Computed values

PBEsol on rescaled r²SCAN geometries gives the Mo-N pair (Mo on Al's site and interstitial N) in Al (Fm-3m) (108-site supercell) (remark: not checked against measurements; takes r2SCAN's k-mesh correction, which is too large for this functional; the interaction reaches far, so further shells and periodic images may matter; may not be converged with the k-mesh; only an order of magnitude, with no vibrational entropy) a log₁₀ K_pair at 100 °C (dilute-limit equilibrium ratio of pair concentration to the product of isolated-solute concentrations, all per host atom) of 3.1 and a log₁₀ K_pair at 400 °C (dilute-limit equilibrium ratio of pair concentration to the product of isolated-solute concentrations, all per host atom) of 2.2.
PBEsol on rescaled r²SCAN geometries predicts that the Mo_Cu–P_Cu defect pair in Cu (copper) (Fm-3m) (periodic simulation cell of 108 sites) (remark: not checked against measurements; only an order of magnitude, with no vibrational entropy) has a log₁₀ K_pair at 100 °C (dilute-limit equilibrium ratio of pair concentration to the product of isolated-solute concentrations, all per host atom) of 6.9 and a log₁₀ K_pair at 400 °C (dilute-limit equilibrium ratio of pair concentration to the product of isolated-solute concentrations, all per host atom) of 4.3.
RPBE on rescaled r²SCAN geometries gives the defect pair formed by two off-centre C-on-Ni substitutionals in NiAl (nickel monoaluminide) (Pm-3m) (CsCl-type structure, 108-site supercell) (remark: not checked against measurements; the lone C has another site of nearly the same energy; may include binding to the vacancy beside C; the two sharing one site, which wasn't tried, may be lower; only an order of magnitude, with no vibrational entropy) a log₁₀ K_pair at 100 °C (dilute-limit equilibrium ratio of pair concentration to the product of isolated-solute concentrations, all per host atom) of 19.0 and a log₁₀ K_pair at 400 °C (dilute-limit equilibrium ratio of pair concentration to the product of isolated-solute concentrations, all per host atom) of 10.6.
DFT (r2SCAN) predicts that a pair of substitutional titanium (replacing aluminum) and interstitial hydrogen atoms in CuAl2 (copper dialuminide) (I4/mcm) (θ-phase supercell with 96 lattice sites) (remark: not checked against measurements; the interaction reaches far, so further shells and periodic images may matter; only an order of magnitude, with no vibrational entropy) has a log₁₀ K_pair at 100 °C (dilute-limit equilibrium ratio of pair concentration to the product of isolated-solute concentrations, all per host atom) of 3.4 and a log₁₀ K_pair at 400 °C (dilute-limit equilibrium ratio of pair concentration to the product of isolated-solute concentrations, all per host atom) of 2.5.
RPBE on rescaled r²SCAN geometries gives the substitutional Al-Al pair on Mo sites in Mo (molybdenum) (Im-3m) (periodic simulation cell of 108 sites) (remark: not checked against measurements; may not be converged with the k-mesh; only an order of magnitude, with no vibrational entropy) a log₁₀ K_pair at 100 °C (dilute-limit equilibrium ratio of pair concentration to the product of isolated-solute concentrations, all per host atom) of 1.4 and a log₁₀ K_pair at 400 °C (dilute-limit equilibrium ratio of pair concentration to the product of isolated-solute concentrations, all per host atom) of 1.3.
RPBE on rescaled r²SCAN geometries gives the H-N pair (interstitial H and interstitial N) in Ta (Im-3m) (108-site supercell) (remark: not checked against measurements; only an order of magnitude, with no vibrational entropy) a log₁₀ K_pair at 100 °C (dilute-limit equilibrium ratio of pair concentration to the product of isolated-solute concentrations, all per host atom) of 1.1 and a log₁₀ K_pair at 400 °C (dilute-limit equilibrium ratio of pair concentration to the product of isolated-solute concentrations, all per host atom) of 0.9.